Calculated properties

reaction (CH3)2NNH2* → N(CH3)2* + NH2* on Mo(110) precovered with 1.1 PhMe per nm², 1.75 nm² of surface per periodic cell
functional: rev-vdW-DF2
remark: this method missed its lab check on clean surfaces' barriers; any barrier to entering the layer is left out
ETS − E(gas-phase reactant): -1.22 eV

reaction Si2Cl6* → 2 SiCl3* on Ni/Si-terminated NiSi(111) precovered with 1.9 (Cp) per nm², 1.54 nm² of surface per periodic cell
functional: rev-vdW-DF2
remark: this method missed its lab check on clean surfaces' barriers; the barrier may be too low, as DFT didn't follow the whole path; DFT didn't follow the whole path
ETS − E(gas-phase reactant): -0.10 eV

surface reaction Si3H8* → SiH3SiH2SiH2* + H* on silicon-terminated NiSi2(111) precovered with 7.8 CO/nm², 1.15 nm² of surface per periodic cell
functional: RPBE//rev-vdW-DF2
remark: the layer has a lower arrangement that the search missed; the surface itself rearranges; counts from the reactant's rearranged layer; the top may be too high, as its layer is in a higher form than the reactant's; the layer is metastable; any barrier to entering the layer is left out
ETS − E(gas-phase reactant): 1.64 eV

surface reaction WO2Cl2_ad → WO2Cl_ad + Cl_ad on Si-terminated WSi2(112) (tetragonal phase) in the presence of 12.9 coadsorbed O per nm², 1.24 nm² of surface per periodic cell
functional: rev-vdW-DF2
remark: this method missed its lab check on clean surfaces' barriers; the surface itself rearranges; may include a further rebuilding of the surface; any barrier to entering the layer is left out
ETS − E(gas-phase reactant): 0.03 eV

reaction Ru(acac)2(CO)2* → Ru(acac)(CO)2* + acac* on Al-terminated RuAl(100) precovered with 1.9 CH3CH(CH2)CH3 per nm², 1.61 nm² cell, acac: acetylacetonate
functional: RPBE//rev-vdW-DF2
remark: any barrier to entering the layer is left out; the top lies below the separated reactants or products
ETS − E(gas-phase reactant): -1.02 eV

dissociation of CO from adsorbed Rh(acac)(CO)2, leaving Rh(acac)(CO)* and CO*, on Rh(111) with 11.4 Al per nm² precovered, 1.57 nm² cell, acac: acetylacetonate
functional: optB88-vdW//rev-vdW-DF2
remark: the same calculation in rev-vdW-DF2 missed its lab check on clean surfaces' barriers; the layer has a lower arrangement that the search missed; the surface itself rearranges; the search may have missed a lower arrangement of the layer
ETS − E(gas-phase reactant): -3.63 eV

the reaction Al(C2H5)3* → Al(C2H5)2* + C2H5* on Al/Co-terminated CoAl(110) precovered with 14.3 Al per nm², 0.91 nm² cell
functional: optB88-vdW//rev-vdW-DF2
remark: the same calculation in rev-vdW-DF2 missed its lab check on clean surfaces' barriers; the saddle has no imaginary mode on a rigid slab
ETS − E(gas-phase reactant): -1.74 eV

reaction Al(C2H5)2(Cp)* → Al(C2H5)2* + (Cp)* on Al/Cu-terminated η2-CuAl(001) (axes b < c < a)
functional: RPBE//rev-vdW-DF2
ETS − E(gas-phase reactant): 0.38 eV

IrCl(CO)3* → IrCl(CO)2* + CO* on Ir(111) precovered with 7.8 Si atoms/nm², 1.03 nm² of surface per periodic cell
functional: r²SCAN+rVV10//rev-vdW-DF2
remark: the same calculation in rev-vdW-DF2 missed its lab check on clean surfaces' barriers; the barrier may be far too high, as the path may not begin at the reactant's lowest pose; only an estimate, as no saddle converged
ETS − E(gas-phase reactant): -2.61 eV
transition-state energy relative to that on the clean surface, both referenced to the gas phase: 1.32 eV

reaction Ru(acac)2(CO)2* → Ru(acac)2(CO)* + CO* on Ru(10-15) precovered with 4.1 CH3 per nm², 1.69 nm² cell, acac: acetylacetonate
functional: rev-vdW-DF2
remark: this method missed its lab check on clean surfaces' barriers; any barrier to entering the layer is left out
ETS − E(gas-phase reactant): -2.32 eV

reaction Sc(Me-amd)Cp2* → Sc(cyclo[CCHCHCHCH])(Me-amd)(Cp)* + H* on Al/Sc-terminated Al3Sc(111) precovered with 2.0 (Cp) per nm², 2.03 nm² cell, Me-amd: N,N'-dimethylacetamidinate
functional: rev-vdW-DF2
remark: this method missed its lab check on clean surfaces' barriers; any barrier to entering the layer is left out
ETS − E(gas-phase reactant): 0.22 eV

reaction SiH4* → SiH3* + H* on Si-terminated CoSi2(111) precovered with 3.4 (EtCp) per nm², 1.49 nm² of surface per periodic cell
functional: RPBE//rev-vdW-DF2
remark: the layer has a lower arrangement that the search missed; the barrier may be too high, as the path starts above the reactants' lowest state; DFT didn't follow the whole path
ETS − E(gas-phase reactant): 1.09 eV

the reaction SiH3N(CH3)2* → N(CH3)2* + SiH3* on Ru/Si-terminated CsCl-type RuSi(110) precovered with 12.3 F per nm², 0.97 nm² cell
functional: optB88-vdW//rev-vdW-DF2
remark: the same calculation in rev-vdW-DF2 missed its lab check on clean surfaces' barriers; the layer has a lower arrangement that the search missed; the surface itself rearranges; counts from the reactant's rearranged layer; the top may be too high, as its layer is in a higher form than the reactant's; may include a further rebuilding of the surface; only an estimate, as no saddle converged
ETS − E(gas-phase reactant): 4.73 eV
transition-state energy relative to that on the clean surface, both referenced to the gas phase: 5.66 eV

splitting of surface-bound Al(CH3)2Cl into surface-bound Al(CH3)2 and Cl on the Al/Ni-terminated (110) face of NiAl already carrying 7.5 CH3 adsorbates per square nanometer, 0.94 nm² of surface per periodic cell
functional: r²SCAN+rVV10//rev-vdW-DF2
remark: the same calculation in rev-vdW-DF2 missed its lab check on clean surfaces' barriers; the layer has a lower arrangement that the search missed; the barrier may be far too high, as the path may not begin at the reactant's lowest pose; the layer rearranges into a higher form than its reference, and a lower one may exist; any barrier to entering the layer is left out
ETS − E(gas-phase reactant): 0.19 eV

the reaction NbF5* → NbF4* + F* on Si-terminated NbSi2(10-12) precovered with 7.8 Cl per nm², 1.53 nm² cell
functional: rev-vdW-DF2
remark: this method missed its lab check on clean surfaces' barriers; the layer has a lower arrangement that the search missed; the surface itself rearranges; counts from the reactant's rearranged layer; any barrier to entering the layer is left out
ETS − E(gas-phase reactant): 0.00 eV

reaction Ti(N(CH3)2)4* → Ti(CH3NCH2)(N(CH3)2)3* + H* on Si-terminated C54-TiSi2(111) precovered with 8.8 Cl per nm², 1.82 nm² of surface per periodic cell
functional: RPBE//rev-vdW-DF2
remark: the layer has a lower arrangement that the search missed; the surface itself rearranges; the layer rearranges into a higher form than its reference, and a lower one may exist; may include a further rebuilding of the surface
ETS − E(gas-phase reactant): 3.53 eV